Simulation summary

formula & space group & system & theory & remark & result \\
\hline
a-HfO$_{2}$ on a-In$_{3}$GaZn$_{2}$O$_{8}$ & - & O atom (bonded to 3 In at 2.16 to 2.39 Å and 1 Hf at 2.19 Å; 4.6 Å from the defect's centre; 1.1 Å into the amorphous In3GaZn2O8 from the interface) at an O vacancy (charge 0; 0.5 Å into the amorphous In3GaZn2O8 from the interface) in a stack & PBEsol ΔSCF on HSE06 geometries & atoms' shifts narrowly missed their lab check; one small model of the interface & O 1s chemical shift relative to the same atom in the absence of the defect 0.08 eV; O 1s core-level shift in the initial-state approximation, with respect to the same atom in the absence of the defect 0.02 eV; final-state relaxation contribution to the O 1s BE shift vs. the same atom with no defect 0.06 eV \\
(001)Si/Si$_{4}$O$_{5}$N$_{2}$ structure & - & O atom (bonded to 2 Si at 1.68 Å with an angle of 145°; 3.7 Å from the defect's centre; 2.7 Å into the amorphous Si4O5N2 from the other interface) at interstitial H (charge +1; 4.9 Å into the amorphous Si4O5N2 from the interface) in a stack & r2SCAN ΔSCF on HSE06 geometries & atoms' shifts narrowly missed their lab check; one small model of the interface & O 1s binding energy shift relative to the average inside the defect-free amorphous Si$_{4}$O$_{5}$N$_{2}$ 0.63 eV \\
model structure 3 for the SiO$_{2}$-on-Si(001) system & - & O atom (bonded to 2 Si at 1.64 to 1.65 Å with an angle of 142°; 2.3 Å from the defect's centre; 0.1 Å into the Si from the interface) at a regular Si-Si bond with added O (charge 0; 1.5 Å into the Si from the interface) in a stack & HSE06 ΔSCF & atoms' shifts narrowly missed their lab check; one small model of the interface; includes this model's interface dipole & O 1s binding energy shift relative to the average inside the defect-free amorphous SiO$_{2}$ -0.99 eV \\
amorphous In-Zn oxide (In:Zn = 2:1) & - & O atom (neighbours In at 2.16 Å (which has 5 O), In at 2.16 Å (6 O), In at 2.22 Å (5 O), In at 2.41 Å (6 O); 2.7 Å from the defect) at interstitial H (charge -1; as H on metal; nearest metals In at 1.9 Å, In at 1.9 Å, In at 2.5 Å, In at 3.1 Å and In at 3.4 Å) & LAK ΔSCF on r2SCAN geometries & not checked against measurements; a learned potential made the glass; the structure isn't a minimum in HSE06; usually not the lowest form at this charge; includes a lasting rearrangement of the glass; without the cell's charged background, about 0.2 eV higher per unit of positive charge & ΔE$_{B}$(O 1s) with respect to the pristine-film O average -0.49 eV \\
model structure 2 for the GeO$_{2}$-on-Ge(001) system & - & O atom (bonded to 2 Ge at 1.72 to 1.81 Å with an angle of 117°; 2.5 Å from the defect's centre; 3.2 Å into the amorphous GeO2 from the interface) at an O dangling bond (backed by one Ge) (charge -1; 4.4 Å into the amorphous GeO2 from the interface) in a stack & r2SCAN ΔSCF on HSE06 geometries & atoms' shifts narrowly missed their lab check; one small model of the interface & O 1s chemical shift relative to the same atom in the absence of the defect -1.66 eV \\
a-HfO$_{2}$ on a-Al$_{2}$O$_{3}$ & - & O atom (bonded to 3 Al at 1.75 to 1.99 Å; 1.8 Å into the amorphous Al2O3 from the interface) in a stack & PBEsol ΔSCF on HSE06 geometries & atoms' shifts narrowly missed their lab check; one small model of the interface & O 1s binding energy shift relative to the average inside the amorphous Al$_{2}$O$_{3}$ 0.13 eV; O 1s BE shift due to initial-state effects, relative to the average BE inside the a-Al$_{2}$O$_{3}$ layer 0.15 eV; O 1s final-state shift vs. the mean BE inside the a-Al$_{2}$O$_{3}$ layer -0.02 eV \\
hydroxylated ($\bar{1}$11) facet of m-HfO$_{2}$ bearing 2.3 terminal and 2.3 bridging OH groups plus 2.3 adsorbed H$_{2}$O per nm² & - & O atom (bonded to C, and to Hf of the surface; accepting an H bond from O) of intact adsorbed acetylacetone (enol), adsorbate coverage of 0.76 per nm² & r2SCAN ΔSCF on r2SCAN+rVV10 geometries & not checked against measurements; at best metastable, as a reacted form is lower & O 1s XPS chemical shift from O bound to C in gas-phase acetylacetone (Hacac) 0.19 eV; initial-state part of the O 1s shift (relative to O bonded to C in gaseous Hacac) 1.43 eV; final-state (screening) contribution to the O 1s core-level binding-energy shift relative to O bonded to C in gaseous Hacac -1.24 eV \\
In-Ga-O in the amorphous phase (In:Ga at. ratio 2:1) & - & O atom (neighbours In at 2.13 Å (which has 6 O), In at 2.13 Å (6 O), In at 2.14 Å (5 O), In at 2.45 Å (6 O)), melt-quench model no. 7, without defects & LAK ΔSCF on r2SCAN geometries & not checked against measurements; a learned potential made the glass & ΔE$_{B}$(O 1s) with respect to the pristine-film O average -0.07 eV \\
amorphous 1:4:1 indium-gallium-zinc oxide & - & O atom (neighbours Ga at 1.89 Å (which has 4 O), Ga at 1.94 Å (4 O), Ga at 2.00 Å (6 O), Zn at 2.26 Å (5 O)), melt-quench model no. 8, without defects & r2SCAN ΔSCF & not checked against measurements; a learned potential made the glass & ΔE$_{B}$(O 1s) with respect to the pristine-film O average 0.20 eV \\
amorphous In-Zn oxide (In:Zn = 5:1) & - & O atom (neighbours In at 1.99 Å (which has 4 O), In at 2.15 Å (5 O), In at 2.21 Å (5 O); 1.94 Å from the defect) at an O vacancy (charge +2; the missing O was bonded to 3 In; nearest metals In at 1.9 Å, In at 2.0 Å, In at 2.2 Å, In at 3.7 Å and In at 3.9 Å) & r2SCAN ΔSCF & not checked against measurements; a learned potential made the glass; without the cell's charged background, about 0.2 eV higher per unit of positive charge & ΔE$_{B}$(O 1s) with respect to the pristine-film O average 0.35 eV \\
A-La$_{2}$O$_{3}$ & - & (V$_\text{O}$–H$_\text{i}$) defect complex, charge +1, on the O site with 6 La at 2.73 Å, atom: O with 4 La at 2.31 to 2.45 Å, 5.1 Å from the defect & HSE06 ΔSCF on r2SCAN geometries & such values missed their lab check; the H fills the vacancy & O 1s XPS chemical shift vs. the equivalent site in the defect-free crystal 0.21 eV; O 1s BE shift referenced to the mean over O sites in the pristine host 0.34 eV \\
amorphous 1:3:6 indium-gallium-zinc oxide & - & O atom (neighbours Ga at 1.86 Å (which has 4 O), Ga at 1.89 Å (4 O), In at 2.17 Å (7 O); 3.36 Å from the defect) at an O vacancy (charge +2; the missing O was bonded to 1 Ga and 2 Zn; nearest metals Zn at 2.3 Å, Zn at 2.4 Å, Zn at 2.9 Å, Ga at 3.0 Å and Ga at 3.1 Å) & r2SCAN ΔSCF & not checked against measurements; a learned potential made the glass; includes a lasting rearrangement of the glass; without the cell's charged background, about 0.2 eV higher per unit of positive charge & ΔE$_{B}$(O 1s) with respect to the pristine-film O average 0.59 eV \\
amorphous 2:3:1 indium-gallium-zinc oxide & - & O atom (neighbours Ga at 1.85 Å (which has 4 O), Zn at 2.11 Å (5 O), In at 2.13 Å (6 O), In at 2.24 Å (6 O)), melt-quench model no. 3, without defects & r2SCAN ΔSCF & not checked against measurements; a learned potential made the glass & ΔE$_{B}$(O 1s) with respect to the pristine-film O average -0.19 eV \\
In-Zn-O in the amorphous phase (In:Zn at. ratio 1:2) & - & O atom (neighbours Zn at 1.99 Å (which has 4 O), Zn at 2.07 Å (4 O), In at 2.10 Å (5 O), In at 2.11 Å (5 O)), melt-quench model no. 6, without defects & r2SCAN ΔSCF & not checked against measurements; a learned potential made the glass & ΔE$_{B}$(O 1s) with respect to the pristine-film O average 0.27 eV \\
Ga-Zn-O in the amorphous phase (Ga:Zn at. ratio 1:5) & - & O atom (neighbours Zn at 1.95 Å (which has 4 O), Zn at 1.97 Å (4 O), Zn at 2.00 Å (4 O), Zn at 2.14 Å (4 O)), melt-quench model no. 5, without defects & r2SCAN ΔSCF & not checked against measurements; a learned potential made the glass & ΔE$_{B}$(O 1s) with respect to the pristine-film O average -0.19 eV \\
bixbyite Y$_{2}$O$_{3}$ & - & (F$_\text{O}$–Si$_\text{Y}$) defect complex, charge 0, on the Y site with 6 O at 2.25 to 2.33 Å, atom: O with 1 Si at 1.71 Å and 3 Y at 2.42 to 2.52 Å, 1.7 Å from the defect & HSE06 ΔSCF on r2SCAN geometries & such values missed their lab check & ΔE$_{B}$(O 1s) relative to the perfect crystal 0.86 eV \\
In-Zn-O in the amorphous phase (In:Zn at. ratio 1:3) & - & O atom (neighbours Zn at 2.01 Å (which has 4 O), Zn at 2.02 Å (4 O), In at 2.17 Å (5 O), In at 2.36 Å (5 O); 2.58 Å from the defect) at an O vacancy (charge +2; the missing O was bonded to 2 In and 2 Zn; nearest metals In at 2.4 Å, In at 2.5 Å, Zn at 2.5 Å, Zn at 2.9 Å and Zn at 2.9 Å) & LAK ΔSCF on r2SCAN geometries & not checked against measurements; a learned potential made the glass; without the cell's charged background, about 0.2 eV higher per unit of positive charge & ΔE$_{B}$(O 1s) with respect to the pristine-film O average 0.56 eV \\
amorphous-Al$_{2}$O$_{3}$/bixbyite-In$_{2}$O$_{3}$(001) stack & - & O atom (bonded to 3 Al at 1.73 to 1.90 Å; 2.2 Å from the defect's centre; 2.4 Å into the amorphous Al2O3 from the interface) at an O vacancy (charge 0; 1.9 Å into the amorphous Al2O3 from the interface) in a stack & HSE06 ΔSCF & atoms' shifts narrowly missed their lab check; one small model of the interface & O 1s chemical shift relative to the same atom in the absence of the defect -0.19 eV \\
a-InGaZnO$_{4}$ (low density, 5.53 g/cc) & - & O atom (of a hydroxyl; neighbours In at 2.09 Å (which has 5 O), In at 2.18 Å (5 O); H at 0.968 Å; 0.97 Å from the defect) at interstitial H (charge +1; as a hydroxyl; nearest metals In at 2.5 Å, In at 2.6 Å, Ga at 2.9 Å, In at 3.2 Å and In at 3.5 Å) & r2SCAN ΔSCF & a learned potential made the glass; without the cell's charged background, about 0.2 eV higher per unit of positive charge & ΔE$_{B}$(O 1s) with respect to the pristine-film O average 1.68 eV \\
Al2O3 on As-terminated In0.5Ga0.5As(001) & - & O atom (bonded to 2 Al at 1.69 to 1.70 Å with an angle of 137°; 3.1 Å from the defect's centre; 1.4 Å into the amorphous Al2O3 from the interface) at an O vacancy (charge 0; 1.0 Å into the amorphous Al2O3 from the interface) in a stack & r2SCAN ΔSCF on HSE06 geometries & atoms' shifts narrowly missed their lab check; one small model of the interface; the alloy is an ordered stand-in; includes a wider rearrangement of the stack & O 1s chemical shift relative to the same atom in the absence of the defect -1.87 eV \\
tetragonal SrTiO3 & I4/mcm & Re on Ti's site, charge +3, atom: O with 1 Re at 1.87 Å, 1 Ti at 2.13 Å and 4 Sr at 2.75 to 2.93 Å, 1.9 Å from the defect & PBEsol ΔSCF on r2SCAN geometries & such values missed their lab check; less sure, as charge may have moved towards the hole & O 1s XPS chemical shift vs. the equivalent site in the defect-free crystal 0.88 eV; O 1s BE shift referenced to the mean over O sites in the pristine host 0.88 eV \\
amorphous Ga-Zn oxide (Ga:Zn = 2:1) & - & O atom (neighbours Ga at 1.84 Å (which has 4 O), Ga at 1.85 Å (5 O), Zn at 2.09 Å (4 O)), defect-free, quenched sample 4 & r2SCAN ΔSCF & not checked against measurements; a learned potential made the glass & ΔE$_{B}$(O 1s) with respect to the pristine-film O average -0.24 eV \\
monoclinic HfO2(010) between Mo(110) electrodes with 5.6 more O per nm² & - & added O atom (bonded to 1 Hf at 1.98 Å and 2 Mo at 2.00 to 2.06 Å; 1.5 Å outside the electrode's outer plane) at interstitial O (1.5 Å outside the electrode's outer plane) in a stack & LAK ΔSCF on r2SCAN geometries & atoms' shifts narrowly missed their lab check; one small model of the interface; the shift's zero is unsure by a few tenths of an eV & O 1s binding energy minus its mean over atoms 3 to 5.5 Å from the metal in monoclinic HfO$_{2}$(010) without the defect -1.00 eV \\
a-ZrO$_{2}$ on a-Al$_{2}$O$_{3}$ & - & O atom (bonded to 3 Zr at 2.11 to 2.23 Å; 4.4 Å from the defect's centre; 3.6 Å into the amorphous ZrO2 from the other interface) at an O vacancy (charge 0; 4.1 Å into the amorphous ZrO2 from the interface) in a stack & HSE06 ΔSCF & atoms' shifts narrowly missed their lab check; one small model of the interface; includes a wider rearrangement of the stack & O 1s binding energy shift relative to the average inside the defect-free amorphous ZrO$_{2}$ -0.19 eV \\
m-HfO$_{2}$(001) on a-SiO$_{2}$ & - & O atom (bonded to 2 Si at 1.62 to 1.63 Å with an angle of 146°; 4.3 Å from the defect's centre; 3.6 Å into the amorphous SiO2 from the interface) at an O vacancy (charge +2; 6.2 Å into the amorphous SiO2 from the interface) in a stack & PBEsol ΔSCF on HSE06 geometries & atoms' shifts narrowly missed their lab check; one small model of the interface; includes a wider rearrangement of the stack; atoms move off their sites; not converged with the cell's size & O 1s chemical shift relative to the same atom in the absence of the defect 0.67 eV; O 1s core-level shift in the initial-state approximation, with respect to the same atom in the absence of the defect 0.49 eV \\
amorphous 10:1:1 indium-gallium-zinc oxide & - & O atom (neighbours In at 2.08 Å (which has 5 O), In at 2.22 Å (5 O), In at 2.25 Å (5 O), In at 2.36 Å (6 O)), melt-quench model no. 5, without defects & LAK ΔSCF on r2SCAN geometries & not checked against measurements; a learned potential made the glass & ΔE$_{B}$(O 1s) with respect to the pristine-film O average 0.22 eV \\
HfZrO$_{4}$ & Pc, no. 7 & (Ga$_\text{Hf}$–Ta$_\text{Hf}$) defect complex, polar orthorhombic phase, Hf and Zr in alternate (001) planes, charge -2, atom: O with 1 Ta at 1.90 Å, 2 Zr at 2.13 to 2.23 Å and 1 O at 2.43 Å, 1.9 Å from the defect & r2SCAN ΔSCF & such values missed their lab check & O 1s XPS chemical shift vs. the equivalent site in the defect-free crystal -0.78 eV; O 1s BE shift referenced to the mean over O sites in the pristine host -0.56 eV; initial-state O 1s binding-energy shift with respect to the corresponding site in the pristine crystal -0.53 eV; final-state term of the O 1s CLS (referenced to the equivalent site in the defect-free bulk) -0.25 eV \\
a-Al$_{2}$O$_{3}$ on a-InGaZn$_{4}$O$_{7}$ & - & O atom (bonded to 3 Al at 1.85 to 1.94 Å; 5.0 Å from the defect's centre; 0.6 Å into the amorphous Al2O3 from the interface) at an O vacancy (charge +2; 1.0 Å into the amorphous InGaZn4O7 from the interface) in a stack & PBEsol ΔSCF on HSE06 geometries & atoms' shifts narrowly missed their lab check; one small model of the interface; includes a wider rearrangement of the stack & O 1s binding energy shift relative to the average inside the defect-free amorphous Al$_{2}$O$_{3}$ 1.16 eV; O 1s initial-state shift with respect to the average binding energy in the interior of the amorphous Al$_{2}$O$_{3}$ without the defect 1.58 eV; O 1s CLS, screening part (ref. mean line inside defect-free a-Al$_{2}$O$_{3}$) -0.42 eV \\
amorphous Ga-Zn oxide (Ga:Zn = 5:1) & - & O atom (neighbours Ga at 1.84 Å (which has 4 O), Ga at 1.89 Å (5 O), Zn at 2.02 Å (5 O)), defect-free, quenched sample 8 & r2SCAN ΔSCF & not checked against measurements; a learned potential made the glass & ΔE$_{B}$(O 1s) with respect to the pristine-film O average -0.14 eV \\
amorphous Al2O3 with 7.2 OH per nm² & - & O atom (in a molecule with no bond to the surface; bonded to C; one of 3 alike) of intact adsorbed tricarbonyl(1,3-cyclohexadiene)ruthenium, coverage 0.90 per nm² & HSE06 ΔSCF on r2SCAN+rVV10 geometries & not checked against measurements; one small patch, and a learned potential made the glass; the surface is metastable, as it has a lower form & core-level O 1s binding-energy shift (relative to O bonded to C in gaseous Ru(chd)(CO)3) -0.27 eV \\
SiO2 on the polar faces of 4H-SiC & - & O atom (bonded to 2 Si at 1.59 to 1.60 Å with an angle of 133°; 3.0 Å from the defect's centre; 1.8 Å into the amorphous SiO2 from the interface at the C face (000-1) of 4H-SiC) at a C dangling bond (backed by three Si) with added F (charge 0; 0.2 Å into the 4H-SiC from the interface at the C face (000-1) of 4H-SiC) in a stack & PBEsol ΔSCF on HSE06 geometries & atoms' shifts narrowly missed their lab check; one small model of the interface & O 1s binding energy shift relative to the average inside the defect-free amorphous SiO$_{2}$ -0.68 eV; O 1s initial-state shift with respect to the average binding energy in the interior of the amorphous SiO$_{2}$ without the defect -0.27 eV; O 1s CLS, screening part (ref. mean line inside defect-free a-SiO$_{2}$) -0.41 eV \\
α-cristobalite SiO$_{2}$(101) slab with Si-H coverage of 4.9/nm² & - & O atom (in C5H9O2; bonded to H and C; donating an H bond to O) of reacted acetylacetone (enol) (turned into C5H9O2 (with H from the slab, on Si)), adsorbate coverage of 0.61 per nm² & r2SCAN ΔSCF on r2SCAN+rVV10 geometries & not checked against measurements; other products may be lower & O 1s XPS chemical shift vs. O bonded to H and C in gaseous acetylacetone -0.62 eV; initial-state part of the O 1s shift (relative to O bonded to H and C in gaseous Hacac) -0.20 eV; final-state (screening) part of the O 1s shift (relative to O bonded to H and C in gaseous Hacac) -0.42 eV \\